First-principles data

Within rev-vdW-DF2//r2SCAN+rVV10, the reaction 1/2 F2(g) → F(surface) on W(110) precovered with 0.5 ML O in threefold hollow sites (2×1), with 3.5 F/nm² then adsorbed (1.13 nm² cell) (remark: r2SCAN+rVV10 missed its lab check) is found to have a cumulative average reaction energy up to this coverage, starting from zero of -3.76 eV.
The reaction O-SiH(NMe2)2* + H2O → O-Si(NMe2)2(OH)* + H2 (co-reactant's ligand exchange; following O-H* + SiH(NMe2)3 → O-SiH(NMe2)2* + HNMe2; the grafted Si is bonded to one O of the surface) on (101) surface of α-cristobalite SiO₂ with 4.9 Q³ silanols per nm² (1.63 nm² cell) was studied in r2SCAN+rVV10, where its ZPE correction to the activation energy relative to the adsorbed state equals -0.12 eV, its ZPE correction to the TS energy (relative to separated reactants) equals -0.01 eV, its vibrational zero-point contribution to the adsorption energy ΔE_ads in the pre-reaction complex equals 0.11 eV and its zero-point vibrational energy (ZPVE) correction to the energy of reaction, from separated reactants to separated products equals -0.14 eV.
Within LAK on r2SCAN geometries, an O atom (bonded to 4 Zn; 3.74 Å from the defect) (the higher in coupling of 2 such) at an O vacancy (charge 0; the missing O was bonded to 4 Zn; nearest metals Zn at 1.5 Å, Zn at 1.5 Å, Zn at 1.9 Å, Zn at 2.4 Å and Zn at 3.4 Å) in amorphous gallium zinc oxide with an atomic Ga:Zn ratio of 1:5 (remark: such values missed their lab check; a learned potential made the glass; the sign means little, as η is near 1) is found to have a ¹⁷O NMR quadrupolar coupling parameter C_Q of 0.76 MHz.
An In atom (with a share of the trapped electrons; neighbours O at 2.10, 2.19, 2.34 and 2.63 Å; nearest metal Zn at 2.86 Å; 2.0 Å from the defect) at an O vacancy with one H 3.1 Å away (charge -1; as H on metal; the missing O was bonded to 1 In, 2 Ga and 1 Zn; the metals nearest to the vacant site are Zn at 1.6 Å, In at 2.0 Å, Ga at 2.3 Å, In at 3.2 Å and Ga at 3.4 Å) in a-InGaZnO₄ at a low density of 5.24 g/cm³ was studied in HSE06 ΔSCF on r2SCAN geometries (remark: not checked against measurements; a learned potential made the glass; it may ionize in a larger cell; metals trap two of the electrons, and in HSE06 such forms are almost never as stable as charge +1; without the cell's charged background, about 0.2 eV higher per unit of positive charge), where its ΔEB(In 3d) with respect to the pristine-film In average equals -1.01 eV.
Se-site P in ZnSe (zinc selenide) (net spin 0 μB at charge +1 and 1 μB at charge 0) was studied in DFT-r2SCAN (remark: one vibration describes it poorly; one charge would lose its carrier to a band; such barriers missed their lab check, and real ones can be far lower), where its Eb,n (classical, CC diagram, q = +1 before capture) equals 0.04 eV.
Within rev-vdW-DF2, Co(CO)3(NO) adsorbed on Si-terminated CoSi2(111) precovered with 5.4 N per nm² (1.12 nm² cell) (remark: the surface itself rearranges; the layer rearranges into a higher form than its reference, and a lower one may exist; the layer has a lower arrangement that the search missed; may include a further rebuilding of the surface; the layer is metastable) is found to have a d(Co_ads–Si_surf), shortest of 2.38 Å, a d(N_ads–Si_surf), shortest of 1.74 Å, a d(O_ads–Si_surf), shortest of 1.69 Å, a longest Co-C bond length in the adsorbate of 1.85 Å, a longest C-O bond length in the adsorbate of 1.15 Å and a length of the Co–N bond in the adsorbed state of 1.95 Å.
Within ωB97M-V//ωB97X-D3(BJ), the complex of SiHI₂ with NH₃ produced in the gas-phase abstraction reaction between SiH₂I₂ and NH₂ (doublet) (remark: not checked against measurements) is found to have a H_rel (298 K, separated reactants as zero) of -111.2 kJ/mol.
In-doped Si₃Ge (P-4m2, 3.12% of Ge sites substituted, 3.8×10²⁰ cm⁻³) (ordered alloy, periodic array of neutral dopants, at the undoped r2SCAN lattice, no spin-orbit coupling) was studied in LAK on r2SCAN geometries (remark: the same calculation in HSE06 missed its lab check), where its optical effective mass of holes m*_opt equals 0.376 m0 and its ωp (unscreened) equals 1.18 eV.
a cod adlayer on Rh(100) (1.16 nm² cell, cod: 1,5-cyclooctadiene) was studied in r2SCAN+rVV10//rev-vdW-DF2 (remark: not checked against measurements; lies above a mixture of thinner and denser layers in rev-vdW-DF2), where its E_ads per adsorbate at 2.6 nm⁻² (average, negative = bound) equals -2.25 eV.
Within DFT-r2SCAN, a Zn atom (with a share of the trapped electrons; neighbours O at 1.92, 2.22 and 2.30 Å; nearest metal Zn at 2.39 Å; 1.66 Å from the defect) at an O vacancy holding one H (charge -1; as H on metal; the missing O was bonded to 1 Ga and 3 Zn; nearest metals Zn at 1.7 Å, Ga at 1.7 Å, Zn at 1.8 Å, Zn at 2.1 Å and Zn at 3.7 Å) in amorphous gallium zinc oxide with an atomic Ga:Zn ratio of 1:1 (remark: not checked against measurements; a learned potential made the glass; it may ionize in a larger cell; metals trap two of the electrons; without the cell's charged background, about 0.2 eV higher per unit of positive charge; with the core hole its sign may differ) is found to have an initial-state contribution to the Zn 1s binding energy shift from the average over Zn atoms in the defect-free film of 0.30 eV and an initial-state contribution to the Zn 1s binding energy shift, referenced to the same atom with no defect present of 0.17 eV.
An O atom (neighbours In at 2.08 Å (which has 6 O), In at 2.09 Å (6 O), In at 2.14 Å (6 O)) in amorphous In-Ga-Zn-O (In:Ga:Zn = 2:3:1) (defect-free, quenched sample 7) was studied in LAK ΔSCF on r2SCAN geometries (remark: not checked against measurements; a learned potential made the glass), where its ΔEB(O 1s) with respect to the pristine-film O average equals -0.60 eV.
A Zn atom (bonded to 5 O; 2.77 Å from the defect) at interstitial H (charge -1; as a hydroxyl; nearest metals Zn at 2.5 Å, Ga at 2.5 Å, Zn at 2.6 Å, Ga at 2.7 Å and Zn at 2.8 Å) in amorphous In-Ga-Zn-O (In:Ga:Zn = 1:1:2) was studied in LAK on r2SCAN geometries (remark: such values missed their lab check; a learned potential made the glass; metals trap two of the electrons, and in HSE06 such forms are almost never as stable as charge +1; includes a lasting rearrangement of the glass), where its electric quadrupole interaction constant C_Q(⁶⁷Zn) equals 22.4 MHz.
An In atom (neighbours O at 2.02, 2.15, 2.15, 2.23 and 2.37 Å; nearest metal Zn at 2.96 Å; 2.27 Å from the defect) at an O vacancy with one H 3.5 Å away (charge 0; as H on metal; the missing O was bonded to 1 In, 1 Ga and 2 Zn; the metals nearest to the vacant site are In at 1.7 Å, In at 2.2 Å, In at 2.3 Å, Zn at 2.9 Å and Ga at 3.4 Å) in amorphous In-Ga-Zn oxide (In:Ga:Zn = 4:2:3) was studied in HSE06 on r2SCAN geometries (remark: not checked against measurements; a learned potential made the glass; this method's Ga and In couplings were 30 to 70% too small in two measured radicals; the isotropic part lacks core polarization; this form is never the stable one in HSE06), where its ¹¹⁵In hyperfine tensor average (Axx + Ayy + Azz)/3 equals 587 MHz, its principal ¹¹⁵In hyperfine coupling constant of least magnitude equals 549 MHz, its ¹¹⁵In hyperfine coupling tensor principal component (intermediate in magnitude) equals 550 MHz and its largest-magnitude eigenvalue of the In-115 hyperfine matrix equals 664 MHz.
monolayer In₂Se₂Te in the α-In₂Se₃ structure with atomic sequence Se–In–Se–In–Te from bottom to top (the polar form is the one with its fourfold metal below, in a form with sixfold metals and the middle anion centred (AbCaB), on the polar form's lattice) was studied in DFT-r2SCAN (remark: not checked against measurements), where its E − E_polar equals 270.80 meV per 5-atom cell.
Within G0W0@ωB97X-D3(BJ)//ωB97X-D3(BJ), gaseous Zn(iPr)2 (name: diisopropylzinc) (remark: not checked against measurements) is found to have a BE of occupied level 14 (levels counted from the highest, degeneracies grouped) of 22.0 eV and a BE of occupied level 15 (levels counted from the highest, degeneracies grouped) of 24.3 eV.
Within RPBE, tetragonal MoSi₂(110)/bcc Ta(110) coincidence interface with Al substituting for Mo (one solute atom per 1.06 nm², matched at 3:7 surface cells, rotated by 24.7°, Ta strained by 1.4% and -3.1%) (remark: the same calculation in r2SCAN missed its lab check; an idealized interface, with no sites tried inside the Ta; the conductor would break within itself first) is found to have a Rice-Wang embrittlement energy per solute atom, signed negative for embrittlers and positive for cohesion enhancers, solute ending up on the Ta fracture surface of -0.35 eV.